Relaxed structures from a DFT study of Ga on As's site near the interface of Al2O3 on As-terminated GaAs(001)

They can include metastable forms and reference structures, such as a clean host or a free molecule. Learned potentials proposed many of the starting structures, and made any amorphous part.

A periodic cell (Al56As55Ga49H4O78, charge -1, net moment 1 μB), relaxed in HSE06:
242
Lattice="11.3358 0 0 0 11.3358 0 -0.0883 -0.3394 31.3893" pbc="T T T"
As 3.637 3.512 0.243
As 1.089 6.498 0.229
As 7.573 7.357 0.271
As 0.862 0.396 0.371
H 0.018 5.455 0.492
As 10.332 10.031 0.544
As 4.867 10.175 0.718
As 6.562 0.596 0.904
Ga 8.596 5.287 1.347
Ga 11.132 2.537 1.575
Ga 2.698 5.271 1.668
Ga 5.386 2.692 1.765
Ga 0.043 8.066 1.784
Ga 5.9 8.196 1.843
Ga 2.763 11.027 1.881
Ga 8.569 10.943 2.073
As 7.108 4.009 2.949
As 4.257 6.753 2.984
As 1.285 3.829 3.089
As 9.84 6.685 3.097
As 1.443 9.478 3.232
As 4.1 1.187 3.279
As 9.938 1.169 3.274
As 7.138 9.543 3.444
Ga 5.627 5.297 4.469
Ga 11.278 5.284 4.529
Ga 8.4 2.585 4.557
Ga 2.894 8.056 4.588
Ga -0.003 10.964 4.621
Ga 2.682 2.614 4.703
Ga 8.553 8.047 4.717
Ga 5.597 11.066 4.653
Ga 4.248 3.955 5.913
As 1.363 1.04 6.046
As 7.025 1.16 6.042
As 9.859 3.924 6.021
As 1.436 6.642 5.987
As 7.036 6.678 6.007
As 9.944 9.543 6.047
As 4.221 9.559 6.027
Ga 11.271 2.461 7.432
Ga 0.041 8.107 7.433
Ga 5.657 8.136 7.425
Ga 8.471 11 7.421
Ga 5.575 2.609 7.488
Ga 2.833 5.259 7.523
Ga 8.446 5.309 7.462
Ga 2.809 10.987 7.462
As 9.906 6.73 8.85
As 4.246 1.07 8.879
As 9.875 1.058 8.887
As 1.352 3.864 8.893
As 7.075 3.897 8.928
As 4.232 6.757 8.894
As 1.411 9.534 8.878
As 7.063 9.569 8.855
Ga 2.806 2.459 10.298
Ga 8.478 2.478 10.33
Ga 5.662 5.348 10.302
Ga 11.279 5.3 10.295
Ga 8.492 8.147 10.273
Ga 2.819 8.154 10.332
Ga 11.3 10.938 10.277
Ga 5.664 11.001 10.292
As 1.387 1.014 11.69
As 4.23 3.93 11.699
As 1.384 6.695 11.718
As 7.097 6.736 11.741
As 4.242 9.601 11.718
As 9.869 9.55 11.735
As 7.085 1.054 11.76
As 9.844 3.937 11.75
Ga 11.26 2.434 13.029
Ga 5.685 2.557 13.107
Ga 11.259 8.074 13.114
Ga 5.692 8.207 13.088
Ga 2.804 5.298 13.163
Ga 2.831 10.998 13.158
Ga 8.492 10.969 13.22
Ga 8.445 5.324 13.261
As 4.259 1.184 14.505
As 1.363 3.759 14.455
As 4.295 6.799 14.508
As 1.376 9.483 14.477
As 9.951 1.081 14.563
As 7.037 9.533 14.635
As 7.032 3.876 14.704
As 9.906 6.725 14.689
Ga 11.225 5.029 15.919
Ga 2.829 8.161 15.92
Ga 0.106 10.963 15.924
Ga 5.66 11.124 15.923
Ga 2.799 2.489 16.009
Ga 5.486 5.3 16.035
Ga 8.536 2.423 16.104
Ga 8.537 8.222 16.142
As 1.931 6.05 17.016
As 3.687 10.196 17.164
As 9.549 10.167 17.164
As 1.858 0.595 17.418
As 10.128 3.586 17.528
As 3.696 4.345 17.454
As 7.049 6.679 17.521
As 7.038 1.011 17.574
H 5.94 2.096 17.755
H 1.464 6.315 18.431
Al 8.702 5.209 18.605
Al 10.031 9.84 19.426
Al 4.23 10.257 19.509
O 9.736 6.114 19.71
Al 6.39 7.389 19.736
O 10.894 8.332 19.967
O 5.056 8.724 20.02
O 5.296 0.285 20.101
O 8.402 10.133 20.131
O 8.185 4.342 20.169
O 2.565 10.3 20.19
Al 7.27 0.134 20.276
O 2.722 1.988 20.28
O 2.226 7.483 20.255
Al 1.475 0.568 20.417
O 5.478 3.244 20.433
Al 1.181 9.071 20.41
O 0.058 10.651 20.428
O 5.119 6.255 20.467
O 8.259 1.605 20.57
Al 4.438 1.792 20.583
O 0.256 1.961 20.617
O 0.356 4.629 20.642
Al 3.935 7.55 20.717
Al 7.247 3.068 20.824
O 2.84 4.676 20.829
Al 1.549 5.902 20.812
O 7.74 7.749 20.802
Al 9.886 4.763 20.939
Al 9.587 7.423 20.933
Al 1.529 3.261 20.963
Al 4.591 4.692 21.144
Al 9.983 1.664 21.296
Al 7.87 9.249 21.859
O 9.691 3.271 22.075
O 7.206 10.93 22.116
O 9.738 6.059 22.189
O 9.602 8.909 22.151
O 1.054 9.048 22.182
O 1.77 0.624 22.292
O 4.398 1.701 22.353
O 3.764 7.724 22.449
Al 10.93 10.129 22.392
O 10.146 0.409 22.506
O 1.327 6.365 22.526
O 7.01 2.906 22.598
O 1.471 3.441 22.906
O 4.853 4.527 22.858
O 4.138 10.248 22.948
Al 3.401 0.394 23.025
Al 2.072 7.911 23.026
O 6.677 8.536 23.166
Al 4.938 8.82 23.273
Al 5.449 2.609 23.448
Al 8.567 3.066 23.424
Al 1.34 1.795 23.587
Al 7.52 0.233 23.746
Al 1.305 5.058 23.722
Al 9.535 5.936 23.916
O 8.642 1.553 24.234
O 11.203 10.332 24.194
O 6.021 0.943 24.365
O 8.481 4.514 24.365
Al 10.049 0.413 24.55
O 2.744 1.133 24.498
O 8.752 7.401 24.453
O -0.031 1.796 24.633
Al 4.602 5.057 24.591
O 2.763 5.604 24.59
O 8.659 10.422 24.557
O 11.096 5.37 24.662
O 2.059 8.487 24.675
Al 6.741 7.676 24.816
O 4.952 3.322 24.948
O 4.93 8.255 24.94
O 6.284 5.945 25.013
Al 9.12 8.896 25.334
Al 0.781 9.524 25.403
Al 7.492 4.903 25.836
Al 3.483 9.017 25.808
O 4.257 10.606 25.945
Al 5.616 0.377 26.001
Al 2.865 0.553 26.188
O 7.575 8.534 26.252
O 10.729 8.752 26.287
Al -0.017 1.976 26.425
Al 2.742 6.036 26.383
O 1.927 10.348 26.384
O 10.301 0.504 26.504
O 4.159 5.045 26.474
Al 10.824 5.129 26.512
O 8.985 5.629 26.588
Al 4.734 3.391 26.725
O 4.463 1.523 26.833
O 1.721 1.877 26.809
O 6.993 0.072 26.926
O 10.61 3.468 26.964
O 6.55 3.841 26.952
O 1.15 5.612 26.955
O 3.174 7.688 26.958
Al 7.712 8.412 27.977
Al 11.114 8.683 28.11
Al 10.33 0.3 28.277
O 3.762 3.164 28.407
Al 8.828 5.672 28.368
O 7.412 6.747 28.457
Al 6.945 0.139 28.642
Al 1.747 2.367 28.554
O 10.554 5.529 28.603
O 9.403 8.601 28.61
Al 4.452 1.408 28.749
O 11.22 1.762 28.676
Al 6.807 3.587 28.729
O 1.047 7.626 28.669
O 0.201 10.336 28.653
Al 2.967 7.716 28.752
O 8.467 4.05 28.853
Al 1.053 5.746 28.902
O 5.145 -0.229 28.981
O 6.237 1.943 28.977
Al 10.554 3.531 29.04
O 8.804 0.001 29.11
O 2.669 0.892 29.052
O 1.066 3.896 29.117
O 2.918 5.905 29.057
O 7.102 9.54 29.202
O 4.84 7.8 29.277
O 5.663 4.877 29.388
O 2.947 9.436 29.361
Al 3.908 4.497 29.631
Al 1.754 10.75 29.556
Al 6.112 6.589 29.728
Al 4.762 9.557 29.729
Al 8.783 9.712 29.969
H 6.871 0.429 30.84
As 9.513 3.121 31.358

A periodic cell (Al56As55Ga49H4O78, charge -2), relaxed in HSE06:
242
Lattice="11.3358 0 0 0 11.3358 0 -0.0883 -0.3394 31.3893" pbc="T T T"
As 3.643 3.501 0.239
As 1.088 6.488 0.226
As 7.577 7.343 0.262
As 0.869 0.397 0.366
H 0.015 5.445 0.483
As 10.343 10.027 0.536
As 4.877 10.161 0.711
As 6.57 0.584 0.891
Ga 8.591 5.27 1.357
Ga 11.149 2.553 1.593
Ga 2.696 5.26 1.678
Ga 5.394 2.679 1.773
Ga 0.042 8.059 1.788
Ga 5.897 8.176 1.842
Ga 2.773 11.018 1.875
Ga 8.577 10.935 2.074
As 7.101 4.002 2.961
As 4.251 6.743 2.989
As 1.308 3.822 3.119
As 9.839 6.673 3.093
As 1.446 9.479 3.225
As 4.111 1.165 3.272
As 9.95 1.166 3.267
As 7.144 9.522 3.431
Ga 5.591 5.267 4.501
Ga 11.288 5.295 4.543
Ga 8.407 2.57 4.563
Ga 2.874 8.049 4.599
Ga 0.006 10.968 4.629
Ga 2.754 2.613 4.732
Ga 8.552 8.035 4.725
Ga 5.615 11.046 4.652
As 1.378 1.046 6.046
As 7.079 1.098 6.037
As 9.861 3.923 6.022
Ga 4.251 3.965 6
As 1.385 6.691 6.008
As 7.027 6.67 6.011
As 9.942 9.546 6.042
As 4.221 9.552 6.026
Ga 11.292 2.476 7.442
Ga 5.593 2.557 7.37
Ga 2.867 5.285 7.408
Ga 0.017 8.129 7.427
Ga 5.65 8.128 7.44
Ga 8.494 10.981 7.415
Ga 8.435 5.298 7.47
Ga 2.813 10.987 7.47
As 4.267 1.073 8.864
As 9.881 1.065 8.885
As 1.374 3.912 8.866
As 7.051 3.864 8.9
As 9.898 6.732 8.851
As 4.2 6.77 8.897
As 1.403 9.539 8.883
As 7.066 9.57 8.858
Ga 2.808 2.477 10.253
Ga 8.472 2.493 10.314
Ga 5.647 5.342 10.26
Ga 11.284 5.293 10.279
Ga 8.484 8.143 10.27
Ga 2.825 8.167 10.333
Ga 5.656 11.003 10.284
Ga 11.302 10.95 10.273
As 1.396 1.031 11.678
As 4.228 3.932 11.69
As 9.842 3.941 11.748
As 1.379 6.701 11.715
As 7.082 6.725 11.73
As 4.24 9.612 11.73
As 9.866 9.554 11.733
As 7.086 1.058 11.755
Ga 11.261 2.439 13.019
Ga 5.683 2.561 13.095
Ga 2.8 5.299 13.148
Ga 11.257 8.077 13.107
Ga 5.687 8.203 13.08
Ga 2.831 11.014 13.153
Ga 8.489 10.974 13.21
Ga 8.439 5.325 13.25
As 4.26 1.194 14.513
As 1.361 3.763 14.457
As 4.289 6.797 14.509
As 1.373 9.492 14.475
As 9.951 1.085 14.561
As 7.034 9.534 14.632
As 7.027 3.877 14.705
As 9.901 6.727 14.687
Ga 11.221 5.032 15.917
Ga 2.824 8.164 15.914
Ga 0.103 10.968 15.922
Ga 5.657 11.122 15.922
Ga 2.797 2.496 16.012
Ga 5.479 5.298 16.034
Ga 8.535 2.427 16.102
Ga 8.535 8.225 16.134
As 1.925 6.052 17.023
As 3.682 10.197 17.167
As 9.55 10.167 17.166
As 1.855 0.598 17.424
As 10.122 3.591 17.533
As 3.691 4.349 17.463
As 7.046 6.682 17.524
As 7.039 1.006 17.581
H 5.94 2.088 17.773
H 1.453 6.307 18.441
Al 8.698 5.214 18.608
Al 10.034 9.84 19.425
Al 4.228 10.26 19.508
O 9.734 6.118 19.717
Al 6.391 7.392 19.737
O 10.895 8.333 19.974
O 5.056 8.728 20.025
O 5.291 0.287 20.104
O 8.406 10.135 20.136
O 8.181 4.348 20.178
O 2.566 10.303 20.197
Al 7.272 0.139 20.26
O 2.722 1.993 20.287
O 2.227 7.487 20.261
Al 1.474 0.572 20.412
O 5.477 3.246 20.438
Al 1.182 9.075 20.415
O 0.058 10.652 20.432
O 5.119 6.259 20.473
O 8.261 1.609 20.572
Al 4.438 1.794 20.586
O 0.255 1.964 20.619
O 0.354 4.632 20.648
Al 3.936 7.554 20.72
Al 7.246 3.07 20.827
O 2.838 4.679 20.837
Al 1.548 5.906 20.813
O 7.739 7.753 20.807
Al 9.883 4.766 20.943
Al 9.586 7.427 20.939
Al 1.527 3.264 20.97
Al 4.59 4.695 21.147
Al 9.983 1.667 21.299
Al 7.87 9.257 21.859
O 9.691 3.273 22.079
O 7.206 10.936 22.114
O 9.737 6.061 22.195
O 9.601 8.912 22.156
O 1.054 9.051 22.186
O 1.766 0.629 22.294
O 4.398 1.702 22.356
Al 10.929 10.132 22.394
O 10.145 0.412 22.508
O 1.326 6.367 22.529
O 3.763 7.728 22.453
O 7.009 2.906 22.601
O 1.468 3.443 22.913
O 4.853 4.531 22.86
Al 3.397 0.397 23.026
Al 2.071 7.913 23.029
O 4.135 10.251 22.951
O 6.676 8.542 23.168
Al 4.936 8.824 23.276
Al 8.567 3.067 23.428
Al 5.449 2.606 23.453
Al 1.337 1.797 23.595
Al 7.521 0.235 23.745
Al 1.303 5.062 23.729
Al 9.534 5.937 23.924
O 8.642 1.554 24.237
O 11.203 10.335 24.196
O 6.023 0.944 24.368
O 8.478 4.516 24.367
O 2.744 1.134 24.5
O 8.749 7.404 24.454
Al 10.049 0.415 24.559
O -0.032 1.795 24.643
Al 4.601 5.058 24.594
O 2.763 5.606 24.594
O 8.659 10.423 24.557
O 11.095 5.375 24.669
O 2.057 8.488 24.677
Al 6.74 7.679 24.817
O 4.948 3.322 24.949
O 4.928 8.257 24.942
O 6.283 5.947 25.014
Al 9.119 8.898 25.336
Al 0.779 9.524 25.406
Al 7.491 4.905 25.84
Al 3.48 9.021 25.812
O 4.26 10.608 25.947
Al 5.619 0.379 26.007
Al 2.869 0.557 26.192
O 7.572 8.538 26.25
O 10.728 8.752 26.287
Al -0.02 1.973 26.441
Al 2.743 6.034 26.392
O 1.931 10.349 26.378
O 10.299 0.496 26.504
O 4.163 5.046 26.473
Al 10.824 5.132 26.527
O 8.981 5.634 26.588
Al 4.733 3.391 26.728
O 4.465 1.525 26.834
O 1.724 1.882 26.806
O 6.997 0.077 26.931
O 10.601 3.468 26.961
O 6.55 3.838 26.95
O 1.153 5.608 26.956
O 3.173 7.689 26.956
Al 7.709 8.411 27.977
Al 11.111 8.678 28.116
Al 10.329 0.29 28.28
O 3.755 3.164 28.404
Al 8.825 5.676 28.37
O 7.403 6.744 28.444
Al 6.945 0.137 28.649
Al 1.756 2.37 28.553
O 10.554 5.535 28.589
O 9.399 8.595 28.608
O 0.205 10.331 28.646
O 11.221 1.758 28.656
Al 6.806 3.588 28.732
O 1.049 7.624 28.667
Al 4.451 1.409 28.758
Al 2.97 7.715 28.752
O 8.465 4.053 28.85
Al 1.053 5.747 28.916
O 5.144 -0.23 28.975
O 2.67 0.887 29.041
O 6.235 1.945 28.976
Al 10.552 3.525 29.048
O 8.804 -0.01 29.109
O 1.061 3.893 29.113
O 2.92 5.902 29.05
O 7.096 9.537 29.197
O 4.839 7.797 29.267
O 5.659 4.875 29.38
O 2.95 9.435 29.354
Al 3.907 4.494 29.638
Al 1.756 10.747 29.563
Al 6.11 6.586 29.727
Al 4.768 9.554 29.728
Al 8.775 9.702 29.981
H 6.889 0.399 30.824
As 9.523 3.11 31.359

A periodic cell (Al56As55Ga49H4O78, charge +2), relaxed in HSE06:
242
Lattice="11.3358 0 0 0 11.3358 0 -0.0883 -0.3394 31.3893" pbc="T T T"
As 3.607 3.53 0.242
As 1.088 6.531 0.246
As 7.527 7.34 0.305
As 0.839 0.39 0.371
H 0.027 5.475 0.511
As 10.299 10.035 0.552
As 4.831 10.18 0.732
As 6.535 0.6 0.933
Ga 8.603 5.321 1.321
Ga 11.093 2.497 1.549
Ga 2.665 5.257 1.644
Ga 5.326 2.683 1.731
Ga 0.02 8.077 1.783
Ga 5.891 8.225 1.85
Ga 2.724 11.032 1.88
Ga 8.55 10.946 2.074
As 7.103 3.925 2.958
As 4.19 6.757 3.024
As 1.218 3.853 3.058
As 9.816 6.697 3.111
As 1.425 9.476 3.241
As 4.08 1.195 3.288
As 9.92 1.16 3.287
As 7.114 9.564 3.469
Ga 5.952 5.609 4.212
Ga 11.233 5.283 4.526
Ga 2.528 2.556 4.592
Ga 8.423 2.566 4.599
Ga 2.881 8.112 4.627
Ga 11.302 10.942 4.613
Ga 8.534 8.058 4.713
Ga 5.575 11.085 4.667
As 9.858 3.93 6.035
As 1.413 6.661 5.962
As 4.207 9.596 6.044
As 1.323 1.019 6.061
As 7.027 1.16 6.053
As 7.023 6.688 6.096
As 9.922 9.532 6.061
Ga 3.979 3.601 6.203
Ga 11.249 2.457 7.437
Ga 8.493 5.301 7.505
Ga 0.03 8.14 7.477
Ga 5.628 8.205 7.452
Ga 2.801 11.007 7.482
Ga 8.48 11.002 7.463
Ga 5.756 2.594 7.616
Ga 2.637 5.527 7.72
As 4.248 1.103 8.872
As 9.885 1.063 8.906
As 1.376 3.835 8.884
As 4.271 6.793 8.934
As 9.917 6.751 8.867
As 1.418 9.556 8.891
As 7.074 9.577 8.872
As 7.139 3.947 9.008
Ga 11.289 5.337 10.332
Ga 8.5 8.161 10.314
Ga -0.027 10.95 10.313
Ga 5.692 11.022 10.317
Ga 2.841 2.472 10.352
Ga 8.52 2.47 10.39
Ga 5.673 5.358 10.377
Ga 2.805 8.195 10.386
As 1.402 1.027 11.695
As 4.239 3.946 11.729
As 1.401 6.709 11.734
As 4.258 9.631 11.719
As 9.88 9.564 11.746
As 7.098 1.066 11.777
As 9.879 3.947 11.763
As 7.112 6.759 11.762
Ga 11.286 2.445 13.056
Ga 5.703 2.571 13.136
Ga 11.265 8.09 13.142
Ga 5.706 8.234 13.113
Ga 2.82 5.318 13.205
Ga 2.84 11.017 13.184
Ga 8.465 5.342 13.289
Ga 8.504 10.975 13.252
As 4.271 1.198 14.504
As 1.382 3.773 14.461
As 4.31 6.824 14.509
As 1.392 9.492 14.476
As 9.967 1.091 14.561
As 7.051 9.548 14.647
As 7.052 3.892 14.702
As 9.92 6.74 14.697
Ga 11.24 5.039 15.928
Ga 2.849 8.183 15.936
Ga 0.119 10.969 15.93
Ga 5.675 11.146 15.928
Ga 2.814 2.502 16.021
Ga 5.509 5.324 16.041
Ga 8.548 2.427 16.108
Ga 8.549 8.231 16.168
As 1.944 6.072 16.998
As 3.705 10.213 17.155
As 9.554 10.187 17.157
As 1.871 0.607 17.399
As 3.712 4.367 17.443
As 10.152 3.582 17.512
As 7.065 6.682 17.512
As 7.042 1.041 17.556
H 5.949 2.134 17.707
H 1.484 6.352 18.407
Al 8.712 5.197 18.593
Al 10.03 9.841 19.428
Al 4.239 10.249 19.512
O 9.744 6.105 19.689
Al 6.39 7.383 19.735
O 10.893 8.329 19.944
O 5.056 8.712 20.008
O 5.312 0.276 20.092
O 8.195 4.324 20.142
O 8.396 10.125 20.118
O 2.228 7.474 20.236
O 2.566 10.295 20.166
Al 7.266 0.118 20.312
O 2.727 1.973 20.261
Al 1.48 0.558 20.423
O 5.479 3.234 20.418
Al 1.183 9.061 20.395
O 0.06 10.645 20.418
O 5.125 6.244 20.452
O 8.257 1.591 20.562
Al 4.442 1.782 20.576
O 0.261 1.949 20.607
O 0.361 4.62 20.619
Al 3.935 7.536 20.705
Al 7.249 3.06 20.808
O 2.845 4.668 20.807
Al 1.552 5.894 20.799
O 7.746 7.737 20.789
Al 1.535 3.253 20.937
Al 9.893 4.751 20.921
Al 9.594 7.414 20.912
Al 4.594 4.682 21.131
Al 9.986 1.654 21.285
Al 7.874 9.227 21.86
O 9.694 3.263 22.059
O 9.607 8.896 22.138
O 7.206 10.908 22.121
O 9.742 6.05 22.165
O 1.06 9.041 22.167
O 1.781 0.606 22.281
O 4.399 1.689 22.344
O 3.767 7.71 22.438
Al 10.934 10.115 22.378
O 10.147 0.397 22.495
O 1.33 6.36 22.51
O 7.01 2.902 22.582
O 4.85 4.51 22.847
O 1.482 3.431 22.88
Al 3.411 0.381 23.023
Al 2.076 7.906 23.012
O 4.141 10.232 22.953
O 6.683 8.514 23.161
Al 4.943 8.801 23.263
Al 5.446 2.612 23.429
Al 8.566 3.055 23.405
Al 1.347 1.787 23.556
Al 7.513 0.222 23.746
Al 1.314 5.044 23.688
Al 9.534 5.926 23.884
O 8.638 1.544 24.222
O 11.205 10.324 24.182
O 6.013 0.931 24.356
O 8.491 4.502 24.356
Al 10.047 0.403 24.507
O 2.737 1.125 24.492
O 8.755 7.382 24.451
O -0.033 1.796 24.594
Al 4.604 5.047 24.577
O 11.099 5.348 24.631
O 2.762 5.59 24.575
O 8.659 10.412 24.553
O 2.065 8.477 24.668
Al 6.745 7.658 24.807
O 4.963 3.316 24.941
O 4.934 8.236 24.934
O 6.283 5.928 25.011
Al 9.121 8.884 25.319
Al 0.783 9.515 25.387
Al 7.495 4.885 25.816
Al 3.492 8.991 25.791
O 4.238 10.59 25.946
Al 5.601 0.358 25.98
Al 2.848 0.532 26.171
O 7.582 8.51 26.253
O 10.73 8.746 26.278
Al -0.014 1.979 26.361
Al 10.823 5.105 26.446
Al 2.731 6.028 26.351
O 1.902 10.34 26.399
O 10.304 0.523 26.498
O 4.141 5.029 26.475
O 8.997 5.602 26.589
Al 4.733 3.38 26.708
O 4.454 1.509 26.825
O 1.7 1.853 26.82
O 6.971 0.044 26.917
O 1.132 5.61 26.941
O 10.635 3.458 26.969
O 6.553 3.836 26.951
O 3.168 7.673 26.956
Al 7.72 8.402 27.974
Al 11.118 8.686 28.083
Al 10.327 0.324 28.259
O 3.779 3.148 28.41
Al 8.836 5.644 28.359
O 7.437 6.739 28.493
Al 6.937 0.136 28.623
Al 1.706 2.346 28.557
O 9.412 8.607 28.609
Al 4.446 1.395 28.717
O 11.201 1.768 28.748
Al 6.809 3.567 28.714
O 10.548 5.501 28.663
O 1.036 7.616 28.668
Al 2.95 7.706 28.742
O 0.182 10.34 28.664
O 8.477 4.018 28.859
Al 1.045 5.732 28.852
O 5.141 -0.238 29.002
O 6.238 1.924 28.979
Al 10.55 3.541 29.012
O 8.799 0.025 29.102
O 2.66 0.895 29.075
O 1.071 3.894 29.131
O 2.902 5.901 29.073
O 7.117 9.533 29.215
O 4.838 7.793 29.29
O 5.666 4.863 29.4
O 2.934 9.425 29.374
Al 1.745 10.745 29.523
Al 3.906 4.494 29.594
Al 6.106 6.575 29.716
Al 4.746 9.546 29.72
Al 8.807 9.741 29.92
H 6.808 0.46 30.872
As 9.474 3.127 31.382

A periodic cell (Al56As55Ga49H4O78, charge +1, net moment 1 μB), relaxed in HSE06:
242
Lattice="11.3358 0 0 0 11.3358 0 -0.0883 -0.3394 31.3893" pbc="T T T"
As 9.663 3.526 0.001
As 3.633 3.542 0.262
As 1.122 6.533 0.25
As 7.577 7.394 0.278
As 0.87 0.415 0.378
H 0.055 5.484 0.517
As 10.336 10.054 0.551
As 4.86 10.229 0.741
As 6.564 0.638 0.926
Ga 8.618 5.345 1.334
Ga 11.159 2.526 1.581
Ga 5.401 2.745 1.749
Ga 2.727 5.304 1.672
Ga 0.06 8.095 1.78
Ga 5.91 8.24 1.836
Ga 2.758 11.077 1.904
Ga 8.576 10.97 2.063
As 7.139 4.041 2.934
As 4.272 6.792 2.986
As 1.309 3.87 3.12
As 9.852 6.72 3.099
As 1.453 9.506 3.246
As 4.138 1.25 3.321
As 9.938 1.188 3.283
As 7.145 9.576 3.443
Ga 5.707 5.386 4.419
Ga 8.404 2.615 4.543
Ga 11.245 5.287 4.523
Ga 2.921 8.094 4.579
Ga 11.314 10.964 4.609
Ga 2.563 2.524 4.724
Ga 8.559 8.074 4.699
Ga 5.602 11.07 4.657
Ga 4.371 3.892 5.769
As 1.431 6.657 5.939
As 7.024 1.177 6.023
As 9.846 3.936 6.025
As 7.055 6.711 6.011
As 4.221 9.579 6.033
As 9.938 9.552 6.05
As 1.315 1.004 6.105
Ga 11.211 2.454 7.44
Ga 5.659 8.156 7.408
Ga 8.461 10.993 7.445
Ga 8.438 5.315 7.461
Ga 0.02 8.11 7.454
Ga 2.796 10.956 7.486
Ga 5.591 2.499 7.557
Ga 2.604 5.396 7.656
As 4.208 1.04 8.908
As 9.853 1.046 8.902
As 1.315 3.81 8.915
As 7.047 3.906 8.909
As 4.251 6.723 8.854
As 9.893 6.723 8.851
As 1.396 9.518 8.887
As 7.051 9.56 8.86
Ga 2.804 2.447 10.347
Ga 8.445 2.456 10.335
Ga 5.646 5.323 10.328
Ga 11.249 5.302 10.322
Ga 2.792 8.123 10.334
Ga 8.482 8.14 10.287
Ga 11.284 10.924 10.297
Ga 5.662 10.978 10.318
As 1.368 0.999 11.695
As 4.216 3.924 11.714
As 9.813 3.921 11.739
As 1.373 6.676 11.722
As 7.082 6.728 11.732
As 9.855 9.54 11.738
As 4.227 9.568 11.702
As 7.066 1.042 11.766
Ga 11.236 2.422 13.033
Ga 5.673 2.546 13.122
Ga 11.246 8.065 13.124
Ga 5.681 8.194 13.096
Ga 2.792 5.291 13.188
Ga 2.815 10.972 13.16
Ga 8.48 10.956 13.235
Ga 8.425 5.316 13.268
As 1.344 3.748 14.444
As 4.244 1.163 14.489
As 4.286 6.791 14.507
As 1.366 9.465 14.474
As 9.938 1.069 14.56
As 7.026 9.521 14.631
As 7.02 3.868 14.699
As 9.891 6.714 14.68
Ga 11.213 5.019 15.916
Ga 2.826 8.155 15.929
Ga 0.098 10.949 15.923
Ga 5.651 11.118 15.918
Ga 2.782 2.471 15.997
Ga 5.481 5.295 16.04
Ga 8.523 2.412 16.104
Ga 8.528 8.211 16.15
As 1.919 6.043 16.998
As 3.683 10.19 17.156
As 9.536 10.162 17.155
As 1.85 0.586 17.4
As 3.68 4.33 17.434
As 10.125 3.57 17.514
As 7.046 6.667 17.512
As 7.021 1.013 17.554
H 5.925 2.102 17.715
H 1.459 6.316 18.411
Al 8.703 5.197 18.598
Al 10.029 9.839 19.425
Al 4.233 10.251 19.508
O 9.74 6.105 19.693
Al 6.388 7.384 19.732
O 10.894 8.328 19.95
O 5.055 8.716 20.009
O 5.304 0.278 20.094
O 8.398 10.129 20.122
O 8.19 4.33 20.154
O 2.227 7.476 20.24
O 2.564 10.297 20.175
Al 7.266 0.123 20.299
O 2.725 1.975 20.267
Al 1.478 0.56 20.426
O 5.479 3.237 20.423
Al 1.182 9.063 20.4
O 0.058 10.646 20.42
O 5.122 6.247 20.456
O 8.256 1.596 20.561
Al 4.441 1.785 20.579
O 0.26 1.953 20.612
O 0.36 4.624 20.626
Al 3.935 7.541 20.708
Al 7.249 3.062 20.815
O 2.845 4.669 20.814
Al 1.553 5.896 20.805
O 7.744 7.742 20.789
Al 1.534 3.256 20.946
Al 9.891 4.755 20.927
Al 9.591 7.416 20.916
Al 4.594 4.685 21.137
Al 9.985 1.657 21.29
Al 7.873 9.235 21.857
O 9.694 3.266 22.064
O 9.606 8.9 22.14
O 7.208 10.917 22.119
O 9.743 6.054 22.172
O 1.058 9.043 22.173
O 1.779 0.614 22.288
O 4.402 1.696 22.347
O 3.769 7.718 22.441
Al 10.932 10.119 22.385
O 10.148 0.401 22.5
O 1.333 6.363 22.517
O 7.013 2.904 22.588
O 1.481 3.437 22.89
O 4.854 4.517 22.852
Al 3.412 0.388 23.025
Al 2.078 7.91 23.019
O 4.143 10.24 22.951
O 6.685 8.523 23.162
Al 4.944 8.81 23.267
Al 5.451 2.613 23.438
Al 8.57 3.063 23.413
Al 1.35 1.793 23.57
Al 7.521 0.229 23.745
Al 1.317 5.052 23.704
Al 9.542 5.933 23.897
O 8.645 1.551 24.227
O 11.206 10.327 24.189
O 6.022 0.939 24.359
O 8.493 4.511 24.36
Al 10.053 0.41 24.526
O 2.747 1.134 24.495
O 8.763 7.393 24.454
O -0.026 1.795 24.612
Al 4.612 5.055 24.583
O 11.105 5.361 24.646
O 2.77 5.601 24.581
O 8.664 10.42 24.556
O 2.069 8.484 24.673
Al 6.75 7.672 24.813
O 4.974 3.325 24.947
O 4.939 8.249 24.937
O 6.291 5.941 25.012
Al 9.13 8.894 25.327
Al 0.789 9.522 25.395
Al 7.502 4.899 25.825
Al 3.495 9.01 25.8
O 4.256 10.604 25.949
Al 5.618 0.374 25.991
Al 2.865 0.546 26.178
O 7.588 8.526 26.254
O 10.739 8.755 26.287
Al -0.006 1.981 26.389
Al 2.747 6.042 26.363
O 1.922 10.347 26.391
O 10.311 0.521 26.509
O 4.157 5.043 26.474
Al 10.833 5.122 26.476
O 9 5.614 26.593
Al 4.745 3.394 26.719
O 4.468 1.523 26.831
O 1.718 1.867 26.818
O 6.992 0.067 26.922
O 1.151 5.622 26.946
O 10.64 3.468 26.972
O 6.562 3.849 26.959
O 3.183 7.689 26.962
Al 7.728 8.414 27.978
Al 11.128 8.694 28.099
Al 10.338 0.323 28.275
O 3.79 3.164 28.416
Al 8.842 5.659 28.367
O 7.437 6.749 28.476
Al 6.953 0.142 28.633
Al 1.735 2.362 28.556
O 10.564 5.518 28.634
O 9.42 8.613 28.614
Al 4.463 1.41 28.73
O 11.223 1.774 28.726
Al 6.818 3.587 28.726
O 1.052 7.629 28.673
O 0.203 10.348 28.668
Al 2.97 7.72 28.752
O 8.485 4.037 28.875
Al 1.064 5.747 28.868
O 5.155 -0.225 28.994
O 6.252 1.941 28.984
Al 10.574 3.549 29.021
O 8.812 0.022 29.118
O 2.678 0.906 29.072
O 1.089 3.905 29.123
O 2.923 5.912 29.068
O 7.121 9.546 29.21
O 4.847 7.811 29.302
O 5.678 4.882 29.407
O 2.947 9.441 29.378
Al 1.761 10.761 29.542
Al 3.919 4.506 29.617
Al 6.123 6.596 29.726
Al 4.756 9.568 29.735
Al 8.806 9.729 29.949
H 6.823 0.505 30.86
